Calculated properties

crystal & system & method & remark & result \\
\hline
clean Mo(110) surface & tricarbonyl(2,3-dimethylbutadiene)ruthenium adsorbed, 1.12 nm² cell & rev-vdW-DF2//r2SCAN+rVV10 & this method missed its lab check on desorption & molecular adsorption energy (negative if bound) -5.07 eV \\
[Hf(HO2)(OH)(H2O)5]2+ (solvent: water) & dodecahedral, singlet, ligand bound by 1 O and 1 OH, protonated at coordinated O; ligand, in any protonation state: peroxide & B3LYP-D4/C-PCM with 12 explicit outer waters & - & average Hf–O(ligand) bond length 2.108 angstrom; mean bond length from Hf to the ligand's OH 2.265 Å; mean hafnium–oxygen distance for coordinated OH⁻ 2.070 angstrom; mean Hf–O(aqua) distance 2.248 angstrom; number of H-bonds donated to outer-shell waters 11; number of HOH···solute hydrogen bonds from the outer waters 3 \\
ZnO (P63mc) with Sn on 1.39% of the Zn sites (5.9×10²⁰ cm⁻³) & periodic array of neutral dopants, at the undoped r2SCAN lattice, no spin-orbit coupling & TASK on r2SCAN geometries & not checked against measurements & calculated average in-gap impurity band energy relative to the VBM 2.11 eV; calculated bottom of the impurity band in the band gap, measured from the valence band maximum 1.70 eV; calculated upper limit of the impurity-induced band of gap states above the valence band maximum (VBM) 2.25 eV; in-gap impurity band (IB) occupancy 100 %; weight of the in-gap impurity states on the Sn site 21 %; projection of the in-gap impurity band onto the atoms adjacent to Sn 40 % \\
gas-phase ion-pair formation e⁻ + EtCHO → CH3CH2CO⁺ + H⁻ + e⁻ & parent molecule: propanal & CCSD(T)//ωB97X-D3(BJ) & not checked against measurements & thermodynamic threshold (T = 0 K) 9.81 eV \\